## the reaction cyclo[C(CH(CH3)2)CH2CH2CH(CH3)CH2CH2]* → cyclo[C(CH(CH3)2)CH2CH2CH(CH3)CH2CH]* + H* on Ru(10-11)
optB88-vdW//rev-vdW-DF2 results
remark: the same calculation in rev-vdW-DF2 missed its lab check
E_TS − E_IS, with the adsorbed reactant as initial state: 0.05 eV